Q: What does HSE06-D3(BJ)//r2SCAN+rVV10 give for the reaction RuCpEt(CO)2 → Ru(C5H5)Et(CO)* + CO (RuCpEt(CO)2 = dicarbonyl(cyclopentadienyl)(ethyl)ruthenium) on amorphous Al2O3 with 7.2×10¹⁴ OH/cm² (surface cell area 1.11 nm²) (remark: not checked against measurements; one patch of a glass that a learned potential made; the slab has a lower form)?
A: The reaction energy (from the separated reactants to the adsorbed products) is 0.39 eV, the reaction energy (from the separated reactants to the separated products) is 0.72 eV, the reaction energy (from the separated reactants to the separated products, with the surface annealed) is 0.60 eV and the desorption energy of the gaseous product is 0.33 eV.

Task: estimate the optB88-vdW//rev-vdW-DF2 result for the reaction acac* + O* → CH3C(O)CHC(CH2)O* + OH* on Mo(111) (acac: acetylacetonate) (remark: not checked against measurements).
Answer: reaction energy (each species adsorbed separately) 0.22 eV